First-principles data

According to DFT-r2SCAN, Pd substituting for Ir in YIrZn (Cmcm) (1 in 12) has a unit-cell parameter a of 4.143 Å, a unit-cell edge length b of 9.887 Å, a c of 5.538 Å, a doped-site bond distance d_avg, averaged over the 11 nearest neighbours of 2.912 Å and a lattice volume change on a per-atom basis of 0.309 %.
According to DFT-PBEsol, SrAg2Al2 (I4/mmm) has a frequency of the lowest Γ-point optical mode (negative values denote imaginary frequencies) of 81.74 cm^-1.
According to v2-sregTM, a W-on-Nb substitution in rhombohedral Mo₂NbHf₃N₆ (R3, #146) (1 out of 4) has a D(E) averaged from about 0.4 eV below to about 0.4 eV above E_F of 0.265 states/eV per atom.
According to DFT-r2SCAN, a (001)-oriented monoclinic GeSi₅ surface (P2₁/m, #11) (H-passivated thin film, t = 9.5 Å) has an EA of 3.6 eV.
According to DFT-r2SCAN, a (110)-oriented tetragonal PtY₅Te₄ surface (I4/mmm, #139) (8.9 Å slab) has a mean nearest-neighbour distance of 2.885 Å, a geometric slab thickness excluding atomic radii of 6.574 Å and a shortest interatomic contact of 2.665 Å.
At the DFT-PBEsol level, monoclinic NiPdSb₄ (P2₁/c, #14) shows a D(E) averaged from about 0.4 eV below to about 0.4 eV above E_F of 0.399 states/eV per atom.
At the PET-OMat-S (machine-learned potential) level, monoclinic Cd₂Ag₄Ge₂SeSTe₆ (Pm, #6) shows a volume per atom of 31 Å^3/atom.
At the PET-OMat-S (machine-learned potential) level, tetragonal Fe₂MnB (I4̄, #82) (remark: without LO-TO splitting) shows a top zone-centre optical mode of 577 cm^-1.
At the DFT-r2SCAN level, a (112̄0)-oriented rhombohedral GaPd₂La surface (R3̄m, #166) (8.8 Å slab) shows a vacuum work function of 3.8 eV.
According to DFT-r2SCAN, a (112̄0)-oriented rhombohedral MgCa₄Te₅ surface (R3̄m, #166) (4.4 Å slab) has a VBM depth below vacuum of 5.0 eV.
According to HSE06@PBE, a (100)-oriented orthorhombic AlInPAs surface (Pmn2₁, #31) (8.2 Å slab) has an EA of 3.7 eV.
At the PET-OMat-S (machine-learned potential) level, a neutral Ge-site vacancy in filled skutterudite Pt₄ThGe₁₂ (34-atom simulation cell, with respect to the elemental phases) shows a defect formation energy of 1.8 eV.